Simulation summary

According to r2SCAN, an O atom (bonded to 3 In; 3.76 Å from the defect) at an O vacancy (charge +2; the missing O was bonded to 2 In and 1 Zn; nearest metals In at 2.0 Å, In at 2.1 Å, Zn at 2.3 Å, Ga at 3.1 Å and Zn at 3.2 Å) in low-density non-crystalline InGaZnO4 (mass density 5.24 g/cm³) (remark: not checked against measurements; a learned potential made the glass; includes a lasting rearrangement of the glass; without the cell's charged background, about 0.2 eV higher per unit of positive charge; with the core hole its sign may differ) has an initial-state O 1s core-level shift (CLS) from the mean O binding energy in the defect-free film of -0.08 eV and a change in the atom's initial-state O 1s binding energy on introducing the defect of 0.24 eV.